{"formula": "Aurivillius-phase SrBi2Ta2O9", "sg": "Cmc21", "xc": "r2SCAN", "formation energy [eV/atom]": -2.6}
{"formula": "(VxFe1−x)2O3 (x = 0.875)", "sg": "C2/c", "case": "random mixed crystal", "xc": "r2SCAN+U", "formation energy [eV/atom]": -2.4}
{"formula": "Ta0.5V0.5", "sg": "Im-3m", "case": "random alloy", "xc": "r2SCAN", "formation energy [eV/atom]": 0.1}
{"formula": "MgO15V6", "sg": "Cm", "xc": "r2SCAN+U", "formation energy [eV/atom]": -2.4}
{"formula": "LaY0.5Pd0.5O3", "sg": "Pnma", "case": "random alloy", "xc": "r2SCAN", "formation energy [eV/atom]": -2.9}
{"formula": "PbxRh1−xSe (x = 0.733)", "sg": "Fm-3m", "case": "random mixed crystal", "xc": "r2SCAN+rVV10", "remark": "The cell didn't keep the structure that is given, since its atoms moved up to 1.4 Å from their sites and it was strained by 7%, so its values are those of a distorted form", "formation energy [eV/atom]": -0.4}
{"formula": "karrooite (magnesium dititanate)", "sg": "Cmcm", "xc": "r2SCAN", "formation energy [eV/atom]": -3.3, "measured": "formation enthalpy = -2509.3 kJ/mol (298 K, solution calorimetry)"}
{"formula": "Zr6ON2", "sg": "Pnnm", "xc": "r2SCAN", "formation energy [eV/atom]": -1.5}
{"formula": "CaMoxFe1−xO3 (x = 0.5)", "sg": "Pnma", "case": "random mixed crystal", "xc": "r2SCAN+U", "formation energy [eV/atom]": -2.5}
{"formula": "Ba2HfO4", "sg": "I4/mmm", "xc": "r2SCAN", "formation energy [eV/atom]": -3.4}
{"formula": "Ag6AuSn2", "sg": "C2/c", "xc": "r2SCAN", "formation energy [eV/atom]": 0.0}
{"formula": "SrxNi1−xO (x = 0.938)", "sg": "Fm-3m", "case": "random mixed crystal", "xc": "r2SCAN", "formation energy [eV/atom]": -2.8}